{"formula": "Co₇Ni₂", "sg": "Immm, #71", "case": "+1% equibiaxial strain in (100)", "xc": "MEAM (force field)", "energy relative to the unstrained structure [meV/atom]": 2.377, "mean biaxial stress (tension positive) [GPa]": 3.408}
{"formula": "AlYSc₂N₄", "sg": "Cm, #8", "xc": "r2SCAN+rVV10", "remark": "doubtful: it includes the strain energy of another functional's geometry", "formation energy per atom [eV per atom]": -1.90}